Compound  Space group  System  Functional  Remark  Result
PtPdSe<sub>4</sub>  P2<sub>1</sub>/c, No. 14  +1% uniaxial strain along [010]  rev-vdW-DF2  -  longest distance from Se to its first shell of neighbours 2.477 Å
NbWO<sub>4</sub>  I-4m2, No. 119  -  PET-MAD-S 1.6 (machine-learned potential)  -  shear modulus (Hill average) 84.86 GPa; Young's modulus (Hill average) 222.8 GPa; elastic constant C11 624.0 GPa; elastic constant C12 102.1 GPa; elastic constant C13 32.43 GPa; elastic constant C33 319.6 GPa
YIn2N3  C2/c  -4.5% biaxial strain in the (001) plane  r²SCAN  -  electron effective mass 0.18 electron masses
InGa<sub>2</sub>PBi<sub>2</sub>  I-4m2, No. 119  -  LDA  without LO-TO splitting  highest zone-center phonon 293 cm⁻¹
GeSc<sub>2</sub>Se<sub>2</sub>Te<sub>2</sub>  Imm2, No. 44  -3% uniaxial strain along [001]  PBE  -  energy relative to the unstrained cell 8.211 meV/atom; uniaxial stress, positive in tension -3.510 GPa
Ba<sub>2</sub>CaHf<sub>3</sub>O<sub>9</sub>  Amm2, No. 38  -  LAK  doubtful  hole mass (harmonic mean over directions) 1.354 m_e
ordered Sc<sub>0.5</sub>Ga<sub>0.5</sub>N  C2/m, No. 12  +1% biaxial strain in the (001) plane  PBE  -  longest distance from Sc to its first shell of neighbours 2.287 Å; strain normal to the (001) plane -0.839 %
Ti<sub>3</sub>Co<sub>3</sub>GeSi<sub>2</sub>  P-62m, No. 189  -  WC  -  density of states within about 0.2 eV of the Fermi level 0.769 states/eV per atom; largest spin moment on one atom 0.000 μB
ordered Cd<sub>0.5</sub>Hg<sub>0.5</sub>Br<sub>2</sub>  P-4m2, No. 115  -0.75% biaxial strain in the (001) plane  LDA  -  calculated band gap 1.51 eV
Mn<sub>2</sub>Sb<sub>2</sub>O<sub>5</sub>  P-3m1, No. 164  -  PBE+D2  -  calculated band gap 0.00 eV
BiScN<sub>2</sub>  C2/m, No. 12  -  PET-MAD-S 1.6+D3(BJ) (machine-learned potential)  -  volume 13.8 Å³ per atom
Fe<sub>2</sub>PtPdNi<sub>4</sub>  Pmmm, No. 47  -1% biaxial strain in the (001) plane  PBEsol  -  magnetic moment 1.16 μB per atom